When the M'-gadolinium tantalate (010) surface (10.9 Å film) is calculated with DFT-PBEsol, the average distance from each atom to its closest neighbor is 1.961 Å, the extent of the slab's atomic coordinates along the surface normal is 10.04 Å and the minimum nearest-neighbour distance is 1.838 Å.
We ran DFT-r2SCAN on the hexagonal MgSnYb (10-10) surface (P-62m) (19.5 Å film) and found that its average distance from each atom to its closest neighbor is 3.010 Å, its extent of the slab's atomic coordinates along the surface normal is 18.56 Å and its minimum nearest-neighbour distance is 2.865 Å.
When the Nowotny–Juza lithium zinc arsenide (110) surface (12.5 Å film) is calculated with DFT-HSE06, the average distance from each atom to its closest neighbor is 2.528 Å, the extent of the slab's atomic coordinates along the surface normal is 10.80 Å and the minimum nearest-neighbour distance is 2.452 Å.
When the orthorhombic Ca3N3V (001) surface (Cmcm) (7.5 Å film) is calculated with DFT-HSE06, the average distance from each atom to its closest neighbor is 2.057 Å, the extent of the slab's atomic coordinates along the surface normal is 5.157 Å and the minimum nearest-neighbour distance is 1.786 Å.
We ran DFT-r2SCAN on the tetragonal Ga2S4Sb (100) surface (I4/m) (14.4 Å film) and found that its average distance from each atom to its closest neighbor is 2.319 Å, its extent of the slab's atomic coordinates along the surface normal is 13.59 Å and its minimum nearest-neighbour distance is 2.234 Å.
We ran DFT-r2SCAN on the orthorhombic MoSiTi (001) surface (Pnma) (4.0 Å film) and found that its average distance from each atom to its closest neighbor is 2.529 Å, its extent of the slab's atomic coordinates along the surface normal is 2.417 Å and its minimum nearest-neighbour distance is 2.491 Å.
We ran DFT-PBEsol on the (100) surface of YbMn2Ge2 (I4/mmm) (7.8 Å film) and found that its average distance from each atom to its closest neighbor is 2.489 Å, its extent of the slab's atomic coordinates along the surface normal is 6.059 Å and its minimum nearest-neighbour distance is 2.345 Å.
When the monoclinic AuCsSe3 (110) surface (C2/c) (11.0 Å film) is calculated with DFT-HSE06, the average distance from each atom to its closest neighbor is 2.639 Å, the extent of the slab's atomic coordinates along the surface normal is 10.54 Å and the minimum nearest-neighbour distance is 2.350 Å.
When a 2D sheet of trigonal InSSbSe2 (P3m1) (2 layers) is calculated with r2SCAN+D3(BJ), the average distance from each atom to its closest neighbor is 2.730 Å, the thickness t measured between outermost atomic centres is 15.80 Å and the average interlayer spacing is 9.431 Å.
We ran DFT-r2SCAN on the cubic MgRhScZn (110) surface (F-43m) (11.3 Å film) and found that its average distance from each atom to its closest neighbor is 2.699 Å, its extent of the slab's atomic coordinates along the surface normal is 9.244 Å and its minimum nearest-neighbour distance is 2.551 Å.
When the tetragonal C4Nb4Ti (001) surface (I4/m) (4.4 Å film) is calculated with DFT-r2SCAN, the average distance from each atom to its closest neighbor is 2.112 Å, the extent of the slab's atomic coordinates along the surface normal is 2.420 Å and the minimum nearest-neighbour distance is 2.099 Å.
We ran DFT-HSE06 on the rhombohedral Cd2S3Se2Zn3 (11-20) surface (R3m) (4.0 Å film) and found that its average distance from each atom to its closest neighbor is 2.350 Å, its extent of the slab's atomic coordinates along the surface normal is 2.807 Å and its minimum nearest-neighbour distance is 2.256 Å.
We ran DFT-HSE06 on the (11-20) surface of PbGeTeO6 (P312) (10.2 Å film) and found that its average distance from each atom to its closest neighbor is 1.913 Å, its extent of the slab's atomic coordinates along the surface normal is 9.970 Å and its minimum nearest-neighbour distance is 1.714 Å.
We ran DFT-r2SCAN on the tetragonal IrPtZnZr (100) surface (I-4m2) (10.2 Å film) and found that its average distance from each atom to its closest neighbor is 2.711 Å, its extent of the slab's atomic coordinates along the surface normal is 8.762 Å and its minimum nearest-neighbour distance is 2.641 Å.
When the tetragonal Ag2BaInMg (100) surface (I-4m2) (4.5 Å film) is calculated with DFT-r2SCAN, the average distance from each atom to its closest neighbor is 2.891 Å, the extent of the slab's atomic coordinates along the surface normal is 2.697 Å and the minimum nearest-neighbour distance is 2.747 Å.
We ran DFT-HSE06 on the monoclinic Bi2CaO4 (001) surface (C2/m) (18.3 Å film) and found that its average distance from each atom to its closest neighbor is 2.161 Å, its extent of the slab's atomic coordinates along the surface normal is 16.24 Å and its minimum nearest-neighbour distance is 2.087 Å.